Calculated properties

HSE06 run on MgCdZn3Te5 (Imm2), (100) facet, 8.8 Å thick finished: surface formation energy = 0.3 J m⁻²
HSE06 run on AuGaSe2 (P42/m), (101) facet, 4.4 Å thick finished: surface formation energy = 0.2 J m⁻²
SevenNet-0 (machine-learned potential) run on Nb2V3Mo2 (R-3m), (10-11) facet, 11.2 Å thick finished: surface formation energy = 3.1 J m⁻²
HSE06 run on Cd3Zn2SeTe4 (R3m), (11-20) facet, 8.8 Å thick finished: surface formation energy = 0.2 J m⁻²
BLYP run on Rh2Pd (I4/mmm), (100) facet, 4.0 Å thick (remark: doubtful: it includes the strain energy of another functional's geometry) finished: surface formation energy = 1.4 J m⁻²
r2SCAN run on MgSiPAs (Cc), (010) facet, 8.3 Å thick finished: surface formation energy = 0.8 J m⁻²
r2SCAN run on Ba2HgO2Br2 (C2/m), (010) surface, 10.6 Å film finished: surface formation energy = 0.5 J m⁻²
MACE-MPA-0 (machine-learned potential) run on La6NbO12 (R-3), (10-11) surface, 13.2 Å film finished: surface formation energy = 1.0 J m⁻²
PET-OMat-S (machine-learned potential) run on Zn3SSeTe (Imm2), (100) facet, 10.1 Å thick finished: surface formation energy = 0.3 J m⁻²
MACE-MPA-0 (machine-learned potential) run on Cu3Sn2Bi (P63/mmc), (10-10) facet, 3.6 Å thick finished: surface formation energy = 0.5 J m⁻²
PET-MAD-S 1.6 (machine-learned potential) run on Po (polonium) (Pm-3m), (001) facet, 9.9 Å thick finished: surface formation energy = 0.1 J m⁻²
PBEsol run on UPTe (I4/mmm), (100) facet, 6.0 Å thick finished: surface formation energy = 1.2 J m⁻²